Relaxed structures from a DFT study of interstitial O inside the layer in free-standing monolayer 2H-MoTe2

They can include metastable forms and reference structures, such as a clean host or a free molecule. Learned potentials proposed many of the starting structures, and made any amorphous part.

A slab (Mo36OTe72, charge -1, net moment 1 μB), relaxed in r2SCAN+rVV10:
109
Lattice="21.2375 0 0 -10.6187 18.3922 0 0 0 20" pbc="T T F"
Te 17.616 2.105 8.148
Te 0.092 2.162 8.104
Te 3.546 2.044 8.214
Te 7.079 2.042 8.209
Te 10.615 2.043 8.203
Te 14.147 2.038 8.213
Te -1.77 5.123 8.179
Te 1.777 5.149 8.212
Te 5.309 5.115 8.207
Te 8.849 5.11 8.21
Te 12.389 5.112 8.211
Te 15.925 5.13 8.207
Te -3.534 8.179 8.21
Te -0.003 8.187 8.205
Te 3.536 8.188 8.199
Te 7.075 8.175 8.209
Te 10.619 8.179 8.209
Te 14.16 8.183 8.202
Te -5.3 11.24 8.207
Te -1.766 11.246 8.203
Te 1.764 11.245 8.207
Te 5.293 11.23 8.2
Te 8.838 11.238 8.213
Te 12.398 11.238 8.209
Te -7.056 14.296 8.19
Te -3.532 14.307 8.21
Te 0.001 14.308 8.202
Te 3.538 14.311 8.215
Te 7.035 14.267 8.172
Te 10.636 14.282 8.214
Te 8.881 17.244 8.204
Te -8.862 17.373 8.22
Te -5.31 17.368 8.205
Te -1.765 17.372 8.21
Te 1.779 17.371 8.209
Te 5.334 17.375 8.184
Mo 10.625 0.006 10.001
Mo 0.043 0.145 10
O 19.463 1.072 10
Mo -1.767 3.123 10
Mo 1.79 3.112 10
Mo 5.316 3.073 10.001
Mo 8.851 3.063 10.001
Mo 12.375 3.063 10.001
Mo 15.897 3.095 10
Mo -3.521 6.131 10
Mo -0.023 6.147 10
Mo 7.077 6.132 10.001
Mo 10.619 6.135 10.001
Mo 14.158 6.149 10.001
Mo 3.55 6.162 10.001
Mo -5.308 9.197 10.001
Mo -1.766 9.21 10.001
Mo 1.769 9.202 10.001
Mo 5.298 9.196 10.001
Mo 8.843 9.192 10.001
Mo 12.396 9.195 10.001
Mo 10.624 12.235 10
Mo -7.06 12.266 10.001
Mo -3.529 12.26 10.001
Mo -0.003 12.269 10.001
Mo 3.535 12.256 10.001
Mo 7.041 12.251 10.001
Mo 8.784 15.168 10
Mo -8.799 15.288 10
Mo -5.304 15.321 10.001
Mo -1.76 15.327 10.001
Mo 1.762 15.329 10.001
Mo 5.315 15.341 10
Mo -7.072 18.386 10
Mo -3.538 18.389 10.001
Mo 3.564 18.374 10
Mo 7.06 18.39 10
Te 3.546 2.044 11.787
Te 7.079 2.042 11.793
Te 10.615 2.043 11.799
Te 14.148 2.038 11.788
Te -1.77 5.123 11.821
Te 1.777 5.149 11.789
Te 5.309 5.115 11.795
Te 8.849 5.11 11.792
Te 12.389 5.112 11.791
Te 15.925 5.13 11.793
Te -3.534 8.179 11.791
Te -0.003 8.186 11.796
Te 3.536 8.188 11.803
Te 7.075 8.175 11.793
Te 10.619 8.179 11.793
Te 14.16 8.183 11.799
Te -5.3 11.24 11.795
Te -1.766 11.246 11.799
Te 1.764 11.245 11.795
Te 5.293 11.23 11.802
Te 8.838 11.238 11.789
Te 12.398 11.239 11.793
Te -7.057 14.296 11.811
Te -3.533 14.307 11.792
Te 0.001 14.308 11.799
Te 3.538 14.311 11.786
Te 7.035 14.267 11.829
Te 10.635 14.282 11.786
Te 8.881 17.244 11.796
Te -8.863 17.373 11.781
Te -5.31 17.368 11.796
Te -1.766 17.372 11.792
Te 1.779 17.371 11.792
Te 5.335 17.375 11.817
Te 17.617 2.105 11.853
Te 0.091 2.161 11.896

A slab (Mo36OTe72, charge -2), relaxed in r2SCAN+rVV10:
109
Lattice="21.2375 0 0 -10.6187 18.3922 0 0 0 20" pbc="T T F"
Te 0.167 2.14 7.999
Te 3.563 2.028 8.224
Te 7.082 2.031 8.21
Te 10.606 2.036 8.196
Te 14.121 2.032 8.181
Te 17.616 2.15 8.2
Te 1.768 5.136 8.224
Te 5.309 5.108 8.198
Te 8.843 5.104 8.211
Te 12.38 5.104 8.216
Te 15.905 5.145 8.197
Te -3.535 8.205 8.188
Te -0.004 8.196 8.186
Te 3.531 8.182 8.21
Te 7.073 8.171 8.211
Te 10.62 8.174 8.207
Te 14.165 8.189 8.211
Te -5.295 11.247 8.199
Te -1.76 11.248 8.212
Te 1.771 11.249 8.208
Te 5.298 11.231 8.197
Te 8.841 11.233 8.216
Te 12.406 11.237 8.211
Te -7.05 14.293 8.187
Te -3.527 14.308 8.212
Te 0.008 14.309 8.196
Te 3.549 14.316 8.217
Te 7.051 14.277 8.181
Te 10.639 14.265 8.197
Te 8.901 17.245 8.2
Te -5.292 17.355 8.186
Te -1.76 17.365 8.207
Te 1.785 17.372 8.217
Te 5.34 17.387 8.176
Te -1.783 5.102 8.255
Te -8.861 17.362 8.255
Mo 10.62 0.006 10
Mo 0.047 0.225 10
O 19.465 1.02 10
Mo -1.551 2.993 10
Mo 12.362 3.037 10
Mo 1.773 3.067 10
Mo 5.33 3.076 10
Mo 8.85 3.053 10
Mo 15.775 3.123 10
Mo 3.56 6.142 10
Mo 7.068 6.124 10
Mo 10.608 6.132 10
Mo 0.001 6.196 10
Mo 14.143 6.15 10
Mo 17.639 6.208 10
Mo -5.288 9.22 10
Mo -1.761 9.202 10
Mo 1.754 9.208 10
Mo 5.3 9.202 10
Mo 8.846 9.185 10
Mo 12.392 9.197 10
Mo 10.629 12.237 10
Mo -7.047 12.267 10
Mo -3.534 12.264 10
Mo 0.008 12.28 10
Mo 3.546 12.258 10
Mo 7.043 12.251 10
Mo 8.824 15.165 10
Mo 12.427 15.236 10
Mo -5.3 15.33 10
Mo -1.749 15.324 10
Mo 1.765 15.323 10
Mo 5.322 15.356 10
Mo -7.022 18.36 10
Mo -3.536 18.371 10
Mo 3.572 18.387 10
Mo 7.051 18.375 9.999
Te -1.783 5.102 11.745
Te -8.862 17.362 11.744
Te 3.563 2.027 11.776
Te 7.082 2.031 11.79
Te 10.607 2.036 11.803
Te 14.121 2.032 11.818
Te 17.616 2.15 11.799
Te 1.768 5.136 11.776
Te 5.309 5.108 11.803
Te 8.843 5.104 11.789
Te 12.38 5.103 11.783
Te 15.905 5.145 11.802
Te -3.535 8.205 11.812
Te -0.004 8.196 11.814
Te 3.531 8.182 11.79
Te 7.073 8.171 11.789
Te 10.62 8.174 11.793
Te 14.165 8.189 11.789
Te -5.295 11.247 11.801
Te -1.761 11.248 11.788
Te 1.771 11.249 11.792
Te 5.298 11.232 11.803
Te 8.841 11.233 11.783
Te 12.405 11.237 11.789
Te -7.05 14.293 11.812
Te -3.527 14.308 11.788
Te 0.009 14.309 11.804
Te 3.549 14.316 11.783
Te 7.051 14.277 11.818
Te 10.639 14.265 11.802
Te 8.901 17.245 11.799
Te -5.292 17.355 11.814
Te -1.76 17.365 11.792
Te 1.785 17.372 11.783
Te 5.34 17.387 11.823
Te 0.166 2.139 12.001

A slab (Mo36OTe72, charge -2), relaxed in rev-vdW-DF2:
109
Lattice="21.2289 0 0 -10.6145 18.3848 0 0 0 20" pbc="T T F"
Te 0.171 2.142 7.913
Te 5.309 17.364 8.141
Te 3.556 2.03 8.214
Te 7.078 2.03 8.201
Te 10.609 2.038 8.181
Te 14.139 2.038 8.181
Te 17.617 2.128 8.174
Te 1.767 5.129 8.215
Te 5.309 5.108 8.174
Te 8.839 5.102 8.196
Te 12.376 5.106 8.202
Te 15.889 5.137 8.16
Te -3.536 8.183 8.18
Te -0.005 8.192 8.157
Te 3.528 8.179 8.201
Te 7.069 8.168 8.196
Te 10.614 8.171 8.188
Te 14.158 8.186 8.196
Te -5.298 11.241 8.179
Te -1.766 11.236 8.201
Te 1.767 11.243 8.193
Te 5.301 11.233 8.181
Te 8.841 11.229 8.202
Te 12.399 11.232 8.197
Te -7.065 14.296 8.18
Te -3.536 14.302 8.201
Te 0.003 14.301 8.179
Te 3.542 14.304 8.201
Te 7.066 14.289 8.181
Te 10.624 14.256 8.16
Te -5.292 17.348 8.157
Te 8.882 17.257 8.174
Te -1.763 17.358 8.193
Te 1.776 17.364 8.201
Te -1.776 5.059 8.282
Te -8.891 17.382 8.283
Mo 10.612 0.008 10
Mo -0.002 0.361 10
O 19.38 0.976 10
Mo -1.458 2.883 10
Mo 1.731 3.042 10
Mo 12.366 3.041 10
Mo 5.325 3.089 10
Mo 8.853 3.053 10
Mo 15.806 3.154 10
Mo 3.569 6.131 10
Mo 7.063 6.12 10
Mo 10.602 6.133 10
Mo 14.147 6.145 10
Mo 0.018 6.213 10
Mo 17.595 6.175 10
Mo -5.289 9.219 10
Mo -1.755 9.183 10
Mo 1.741 9.203 10
Mo 5.301 9.205 10
Mo 8.843 9.179 10
Mo 12.381 9.191 10
Mo 10.626 12.243 10
Mo -7.044 12.259 10
Mo -3.543 12.254 10
Mo 0.005 12.274 10
Mo 3.544 12.25 10
Mo 7.048 12.253 10
Mo 8.866 15.175 10
Mo 12.377 15.215 10
Mo -5.308 15.338 10
Mo -1.751 15.316 10
Mo 1.759 15.315 10
Mo 5.309 15.353 9.999
Mo 6.992 18.336 9.999
Mo -6.994 18.358 10
Mo -3.543 18.355 10
Mo 3.568 18.37 9.999
Te -1.776 5.059 11.718
Te -8.891 17.382 11.717
Te 3.556 2.029 11.786
Te 7.078 2.03 11.799
Te 10.61 2.038 11.819
Te 14.139 2.038 11.818
Te 17.617 2.128 11.825
Te 1.767 5.129 11.786
Te 5.309 5.108 11.826
Te 8.839 5.102 11.804
Te 12.376 5.105 11.797
Te 15.889 5.137 11.839
Te -3.536 8.183 11.82
Te -0.006 8.192 11.843
Te 3.528 8.179 11.799
Te 7.069 8.168 11.804
Te 10.614 8.171 11.811
Te 14.158 8.186 11.803
Te -5.298 11.241 11.821
Te -1.766 11.236 11.799
Te 1.767 11.244 11.807
Te 5.301 11.233 11.819
Te 8.841 11.229 11.798
Te 12.399 11.232 11.803
Te -7.065 14.296 11.82
Te -3.536 14.302 11.799
Te 0.003 14.301 11.82
Te 3.542 14.305 11.798
Te 7.066 14.29 11.818
Te 10.624 14.256 11.839
Te -5.292 17.348 11.843
Te 8.882 17.257 11.825
Te -1.763 17.358 11.807
Te 1.776 17.364 11.798
Te 5.309 17.364 11.858
Te 0.17 2.142 12.087
